Computed values

| formula | symmetry | system | theory | result |
|---|---|---|---|---|
| tetragonal Ti3As | I-4 | - | DFT-PBEsol | average DOS within approximately ±0.4 eV of the Fermi level 0.903 states/eV per atom |
| orthorhombic PtYSi | Pnma | - | TPSS | average DOS within approximately ±0.4 eV of the Fermi level 0.413 states/eV per atom |
| orthorhombic MnRaN3 | Cmcm | neutral Mn vacancy (V(Mn)), 30-atom host supercell | DFT-PBEsol | average DOS within approximately ±0.4 eV of the Fermi level 0.373 states/eV per atom |
| RuCuAl3 | I4mm | neutral Ru-on-Cu antisite, 25-atom cell | DFT-PBEsol | average DOS within approximately ±0.4 eV of the Fermi level 0.235 states/eV per atom |
| cubic CuBaSi | P213 | Cs on the Ba site (Cs(Ba)), 1 in every 8 substituted | DFT-r2SCAN | average DOS within approximately ±0.4 eV of the Fermi level 0.522 states/eV per atom |
| Zr3Zn4Se | I4/mcm | S substituting for Se, 1 in 4 | r2SCAN-L | average DOS within approximately ±0.4 eV of the Fermi level 0.498 states/eV per atom |
| trigonal BaSi2 | P-3m1 | - | AM05 | average DOS within approximately ±0.4 eV of the Fermi level 0.323 states/eV per atom |
| monoclinic Zn8Pd4La | C2/m | Ga on the Zn site (Ga(Zn)) (14-fold site), 1 in every 16 substituted | DFT-HSE06 | average DOS within approximately ±0.4 eV of the Fermi level 0.382 states/eV per atom |
| tetragonal Al2CuPt3 | P4/mmm | - | DFT-HSE06 | average DOS within approximately ±0.4 eV of the Fermi level 0.240 states/eV per atom |
| orthorhombic PtNbSi | Pnma | Ta on the Nb site (Ta(Nb)), 1 in every 8 substituted | WC | average DOS within approximately ±0.4 eV of the Fermi level 0.565 states/eV per atom |
| hexagonal CoFeSi | P-62m | - | r2SCAN+rVV10 | average DOS within approximately ±0.4 eV of the Fermi level 0.495 states/eV per atom; spin polarization near the Fermi level -58.49 %; maximum spin magnetic moment on a single atom 2.601 Bohr magnetons |
| trigonal SnIr | P-3m1 | Y on the Ir site (Y(Ir)), 1 in every 18 substituted | optB88-vdW | average DOS within approximately ±0.4 eV of the Fermi level 0.442 states/eV per atom |
| monoclinic PdCuNa2K2S4 | Cm | - | DFT-HSE06 | average DOS within approximately ±0.4 eV of the Fermi level 0.182 states/eV per atom |
| AuCu2 | P63/mmc | - | DFT-HSE06 | average DOS within approximately ±0.4 eV of the Fermi level 0.236 states/eV per atom |
| tetragonal Hf5Te4 | I4/m | - | AM05 | average DOS within approximately ±0.4 eV of the Fermi level 0.575 states/eV per atom |
| LaZn2GaGe | P4/nmm | neutral Ge vacancy, 40-atom cell | r2SCAN+D3(BJ)-ATM+SOC | average DOS within approximately ±0.4 eV of the Fermi level 0.254 states/eV per atom |